Computed values

[GLLB-SC] MgP2SnS6, ultrathin sheet, in-plane strain: -0.8%, biaxial: hole conductivity effective mass (directional harmonic mean) = 0.942 m0
[r2SCAN meta-GGA] GaAl6As7 (R3m): hole conductivity effective mass (directional harmonic mean) = 0.256 m0
[r2SCAN meta-GGA] ZrO2 (zirconium oxide) (I4_1/amd), with the lattice vectors of TiO2: hole conductivity effective mass (directional harmonic mean) = 0.948 m0
[r2SCAN meta-GGA] ferroelectric LiTaO3 (R3c), -0.75% uniaxial strain along [11-20]: hole conductivity effective mass (directional harmonic mean) = 2.043 m0, energy relative to the unstrained structure = 0.391 meV atom⁻¹, uniaxial stress σ (positive in tension) = -1.593 GPa
[DFT-LDA] Na2GeS3 (Cmc21): hole conductivity effective mass (directional harmonic mean) = 1.290 m0
[MS2] Bi5SbSeTe8, sheet, -1% biaxial strain in its plane: hole conductivity effective mass (directional harmonic mean) = 0.597 m0, energy relative to the unstrained structure = 1.552 meV atom⁻¹, mean in-plane stress (σ_xx + σ_yy)/2 (negative in compression) = -0.766 N/m
[DFT (PBE)] cubic perovskite barium titanium oxide, shear strain of +5.4% between the [001] and [110] directions (remark: doubtful): hole conductivity effective mass (directional harmonic mean) = 1.254 m0
[DFT (PBEsol)] MgZn4CdS6 (C2): hole conductivity effective mass (directional harmonic mean) = 0.395 m0
[DFT (PBEsol)] Pb2BiVO6 (Amm2): hole conductivity effective mass (directional harmonic mean) = 0.868 m0
[mBJ] TiO2 (titania) (P4_2/nmc), with the lattice vectors of HfO2: hole conductivity effective mass (directional harmonic mean) = 1.516 m0; vs measured: unstrained TiO2 (anatase, I41/amd): hole mass 0.8 m_e (298 K)
[DFT (PBE)] Sr2HfZrO6 (Pmna) (remark: doubtful): hole conductivity effective mass (directional harmonic mean) = 2.250 m0
[r2SCAN meta-GGA] InGa5P3As3 (P3m1), at 1.5 GPa: hole conductivity effective mass (directional harmonic mean) = 0.194 m0